Simulation summary

Q: What does HSE06 give for nitrogen in an interstitial position (Nᵢ) in Si (total magnetic moment 1 μB for q = 0 and 0 μB for q = -1, metastable configuration at q = -1)?
A: The transition level above valence band (0/-1) is 1.04 eV and the transition level below conduction band (0/-1) is 0.10 eV.

Task: estimate the HSE06 result for a vacancy–fluorine defect pair (VSi–FO) in low quartz (SiO₂) (minimum-energy configuration at every charge state) (remark: not checked against measurements).
Answer: change in formation energy at a hydrostatic volume change of -1.5% (charge +1, Fermi level at the valence band top) -30 meV, change in formation energy at a hydrostatic volume change of +1.5% (charge +1, Fermi level at the valence band top) 38 meV, change in formation energy at -2% biaxial strain in the (001) plane (charge +1, Fermi level at the valence band top) -132 meV, change in formation energy at -1% strain under uniaxial stress along [100] in the most favourable orientation (charge +1, Fermi level at the valence band top) -117 meV and change in formation energy at +1% strain under uniaxial stress along [100] in the most favourable orientation (charge +1, Fermi level at the valence band top) -22 meV

Q: What does HSE06 on r2SCAN geometries give for an extra Ru atom in borophosphosilicate glass with three B and two P to 14 Si (Fermi level at mid-gap) (remark: not checked against measurements; the glass is a bond-switching model)?
A: The most stable charge state is 1 e.

Q: What does scalar-relativistic MP2 give for an isolated neutral Kr–Cd atom pair (lowest-energy spin-unrestricted solution found) (remark: unlike r2SCAN's)?
A: The net number of unpaired spins (0.6 Å apart) is 0.00 and the net number of unpaired spins (0.7 Å apart) is 0.00.

Q: What does one-shot HSE06 on r2SCAN+rVV10 orbitals and geometries give for a free-standing (100) film of 9 cation layers cut from anatase (I41/amd) TiO2 (bare) (remark: not checked against measurements; one-shot gaps come out too wide in this compound; the k-mesh can miss a band edge)?
A: The electron affinity (from the bulk band edge, mean of both faces) is 4.08 eV.

Task: estimate the r2SCAN+rVV10 result for MoCl5 adsorbed on a-Si₂N₂O with mixed termination (1.7 NH₂ + 3.4 OH + 3.4 NH per nm²) (1.18 nm² of surface per supercell) (remark: includes a surface proton's move; one patch of a glass that a learned potential made; the slab has a lower form).
Answer: change in the cell's dipole moment on adsorption (positive if its positive end points outward) -0.66 e Å and zero-point correction to the adsorption energy 0.06 eV

Task: estimate the HSE06 on r2SCAN geometries result for an O atom (bonded to 2 Ga and 2 Zn at 1.87 to 2.24 Å) in amorphous InGaZnO₄ (melt-quench model no. 6, without defects) (remark: such values missed their lab check; a learned potential made the glass).
Answer: quadrupole coupling C_Q of ¹⁷O -3.04 MHz

Q: What does r2SCAN give for an O atom (bonded to 2 In, 1 Ga and 1 Zn; 3.72 Å from the defect) at an O vacancy holding two H (charge +2; as one H on metal and a hydroxyl; the missing O was bonded to 2 In, 1 Ga and 1 Zn; nearest metals Ga at 1.8 Å, In at 2.2 Å, Zn at 2.5 Å, In at 2.5 Å and In at 3.6 Å) in amorphous 2:3:1 indium-gallium-zinc oxide (remark: such values missed their lab check; a learned potential made the glass)?
A: The quadrupole coupling C_Q of ¹⁷O is 3.13 MHz and the field-gradient asymmetry η is 0.26.

Task: estimate the r2SCAN+rVV10 result for a free-standing (111) film of 8 cation layers cut from polar orthorhombic (Pca21) HfO2 (polar axis c, with 1 × (OH⁻ added on the positive face and H⁺ added on the negative face) per 45 Å² cell) (remark: not checked against measurements).
Answer: change from the bulk in the spacing between cation layers 1 and 2 (counted from the polarization's positive face) 0.4 %, change from the bulk in the spacing between cation layers 2 and 3 (counted from the polarization's positive face) -0.2 %, change from the bulk in the spacing between cation layers 3 and 4 (counted from the polarization's positive face) 0.0 %, change from the bulk in the spacing between cation layers 4 and 5 (counted from the polarization's positive face) 0.0 %, change from the bulk in the spacing between cation layers 5 and 6 (counted from the polarization's positive face) 0.0 % and change from the bulk in the spacing between cation layers 6 and 7 (counted from the polarization's positive face) 0.2 %

Task: estimate the r2SCAN with semicore states result for an O atom (bonded to 3 Ga at 1.83 to 2.19 Å) (the higher in coupling of 2 such) in amorphous Ga₂O₃ (melt-quench model no. 3, without defects) (remark: such values missed their lab check; a learned potential made the glass).
Answer: quadrupole coupling C_Q of ¹⁷O 4.97 MHz

Q: What does r2SCAN give for Al on Zr's site next to Si on Hf's site in HfZrO4 in Pc (polar orthorhombic phase, Hf and Zr in alternate (001) planes, charge -1) (remark: such values missed their lab check)?
A: The initial-state O 1s binding-energy shift from the perfect crystal (one atom 3.9 Å from the defect's centre, the higher in value of 2 sorts there) is -0.02 eV.

Task: estimate the HSE06-D3//r2SCAN+rVV10 result for AlN(0001) with NH₂ on three of every four top Al atoms and NH₃ on the fourth, with adsorbed Cl₂ (molecular adsorbate, areal density 1.00 nm⁻²) (remark: not checked against measurements; the slab has an unscreened polarization field).
Answer: adsorption energy (negative if bound) -0.44 eV